In2SbBi (space group P-4m2) / r2SCAN+D3(BJ) / theoretical band gap E_g 0.0 eV
Nb2Zn (space group I4/mmm) / MS2 / theoretical band gap E_g 0.0 eV